Simulation summary

DFT (r2SCAN) run on Pt2Cu2Au in Cmmm finished: N(E_F) = 0.59 per eV per atom
DFT (r2SCAN) run on CoZr6Sb2 in #189 finished: N(E_F) = 0.66 per eV per atom
DFT (r2SCAN) run on Pd3YSb2 in #12 finished: N(E_F) = 0.35 per eV per atom
DFT (r2SCAN) run on Co6GeB2 in #71 finished: N(E_F) = 0.69 per eV per atom
r2SCAN+rVV10 run on Y6Ge2TeSe3 in #12 finished: N(E_F) = 0.28 per eV per atom
DFT (r2SCAN) run on Zn3Pd2Ir in #123 finished: N(E_F) = 0.22 per eV per atom
DFT (r2SCAN) run on AuRh3Ca2 in #166 finished: N(E_F) = 0.59 per eV per atom
DFT (r2SCAN) run on Co2W4C in #227 finished: N(E_F) = 0.42 per eV per atom
DFT (r2SCAN) run on GaCuCa in #44 finished: N(E_F) = 0.49 per eV per atom
DFT (r2SCAN) run on Zn9Ag2Ca in #166 finished: N(E_F) = 0.21 per eV per atom
DFT (r2SCAN) run on Sn4FeY2 in #38 finished: N(E_F) = 0.43 per eV per atom
DFT (r2SCAN) run on Cr3HfGe2 in #194 finished: N(E_F) = 0.41 per eV per atom